Calculated properties

We ran rev-vdW-DF2 on the (11-20) surface of CdZnSe2 (P3m1) (8.3 Å film) and found that its electron affinity χ is 4.3 eV.
When Cu2O(111) (No. 224) (10.0 Å film) is calculated with PBEsol, the electron affinity χ is 4.4 eV. Measurements on Cu2O (cuprite, Pn-3m) find an electron affinity of 3.1 eV (300 K, approximate value).
We ran PBE on ScGaAlN3(11-20) (No. 156) (6.1 Å film) and found that its electron affinity χ is 3.5 eV.
When Al2PSb(11-20) (No. 160) (16.6 Å film) is calculated with PBE0@PBE, the electron affinity χ is 3.7 eV.